{"compound": "corundum-type dirhodium trioxide", "method": "r2SCAN+U+rVV10", "cell volume per atom [Å^3/atom]": 10}